Calculations on polar orthorhombic (Pca21) Hf0.5Zr0.5O2 with Y on 9.38% of the cation sites and V on 9.38% of the cation sites (stress-free, one quasi-random Hf13Zr13Y3V3O64 cell, single domain, axis 1 the long one and 3 along the polarization as counted from fluorite) with DFT (LDA) (remark: not checked against measurements; uncertain, as one strain is very soft) yield a piezoelectric coefficient d31 of -0.1 pm/V, a piezoelectric coefficient d32 of -2.7 pm/V, a piezoelectric coefficient d15 of -8.2 pm/V and a piezoelectric coefficient d24 of 11.0 pm/V.

Calculations on polar Pca2₁ Hf0.5Zr0.5O2 with cation-site fractions of 6.25% Ga and 6.25% P (zero stress, single Hf14Zr14Ga2P2O64 SQS, single domain, axis 1 ∥ long axis, axis 3 ∥ P (fluorite reference)) with DFT (r2SCAN) (remark: not checked against measurements) yield a piezoelectric coefficient d31 of -10.9 pm/V, a piezoelectric coefficient d32 of -4.7 pm/V, a piezoelectric coefficient d15 of -9.3 pm/V and a piezoelectric coefficient d24 of 5.0 pm/V.

Calculations on polar Pca2₁ HfO2 with cation-site fractions of 9.38% Al and 9.38% V (zero stress, single Hf26Al3V3O64 SQS, single domain, axis 1 ∥ long axis, axis 3 ∥ P (fluorite reference)) with DFT (LDA) (remark: not checked against measurements) yield a piezoelectric coefficient d31 of -1.5 pm/V, a piezoelectric coefficient d32 of -5.5 pm/V, a piezoelectric coefficient d15 of -9.9 pm/V and a piezoelectric coefficient d24 of 7.0 pm/V.

With r2SCAN+rVV10, we obtain for Y,Ge-codoped polar orthorhombic (Pca2_1) HfO2 with Y on 12.5% and Ge on 6.25% of the cation sites and compensating vacancies on 3.12% of the O sites (zero stress, single Hf26Y4Ge2O62 SQS, single domain, axis 1 ∥ long axis, axis 3 ∥ P (fluorite reference)) (remark: not checked against measurements) a piezoelectric coefficient d31 of -1.2 pm/V, a piezoelectric coefficient d32 of -1.5 pm/V, a piezoelectric coefficient d15 of 1.6 pm/V and a piezoelectric coefficient d24 of 10.9 pm/V.